[PBE+D3(BJ)] GaSe, 2D slab, two layers, parallel, Se over Ga: calculated lowest direct bandgap = 1.554 eV